Simulation summary

N12-SX gives AuGeLaZn<sub>2</sub> (space group Imm2, #44) a density of states within about 0.2 eV of the Fermi energy of 0.275 states/eV per atom.

DFT-LDA gives CsCl-type LiPd (+3% biaxial strain in (111), no Poisson relaxation) a density of states within about 0.2 eV of the Fermi energy of 0.352 states/eV per atom, a mean magnitude of the group velocity on the Fermi surface of 7.637 10⁵ m/s, a strain energy per atom of 13.78 meV/atom and a mean biaxial stress (tension positive) of 5.977 GPa.